With RPBE, we obtain for a (010)-oriented surface of LaPd in Cmcm an adsorption energy of atomic hydrogen at the GGA-RPBE level of -0.334 eV, a ΔE<sub>ads</sub>(CO) at the RPBE level of -0.98 eV and a relative adsorption energy E<sub>ad</sub>(H) − E<sub>ad</sub>(CO) at the RPBE level of 0.64 eV.
In experiments on NbS2 (P63/mmc), the density is 4.41 g/cm³ (hexagonal). With r2SCAN+rVV10, we obtain for 2H-niobium disulfide a crystallographic density D<sub>x</sub> of 4.45 g/cm^3 and an E<sub>compound</sub> − E<sub>competing</sub> phases of -2 meV atom⁻¹.
Calculations on the (150) surface of BaNiAl4 in Cmcm (no spin) with r2SCAN meta-GGA yield a surface energy of 0.68 J m⁻².
With r2SCAN meta-GGA, we obtain for a (111)-oriented surface of HfRu<sub>3</sub>B in Pm-3m (slab: large) a ΔE<sub>ads</sub>(CO) at the r²SCAN level of -2.69 eV.
With a hydrogen-like model (on r2SCAN+rVV10's band mass), we obtain for Tl on Cd's site in HgCd2S3 in Cc (remark: a hydrogen-like estimate) a defect donor level below the conduction band edge of 0.01 eV and an energy separation between the deepest defect level and the nearest band edge of 0.01 eV.
With an optimally tuned hybrid with spin-orbit coupling, we obtain for AlGeTe3 in P-31m a calculated energy gap of 1.63 eV.
As measured, Y6WO12 (Fm-3m) has a density of 6000 kg/m³. With r2SCAN meta-GGA, we obtain for Y<sub>6</sub>WO<sub>12</sub> in R-3 a crystallographic density D<sub>x</sub> of 5.89 g/cm^3, an E<sub>compound</sub> − E<sub>competing</sub> phases of -9 meV atom⁻¹ and a cohesive energy of 7.14 eV/atom.
With r2SCAN meta-GGA, we obtain for LaNbSi in P4/nmm a largest atomic magnetic moment of 0.11 μB, a μ_0M_s of 0.00 T, an absolute value of the spin polarization at E<sub>F</sub> of 0.00 % and an energy advantage of parallel spin alignment over the best alternative arrangement of -7 meV per magnetic atom.